Compound & Space group & experiment & Functional & Heat of formation [eV per atom] \\
\hline
Pt1 Se4 Ti1 & P-3m1 & - & rev-vdW-DF2 & -0.74 \\
In1 Rb1 Te1 & Cmcm & - & r2SCAN meta-GGA & -0.84 \\
Al1 F6 K3 & R-3 & Al1 F6 K3 (tetragonal, I41/a): formation enthalpy -3326.3 kJ/mol, or -3.4475 eV/atom (298 K) & SOGGA & -3.13 \\
ordered Cs1.5Rb0.5Se & I-42d & - & SevenNet-0+D3(BJ) (machine-learned potential) & -1.11 \\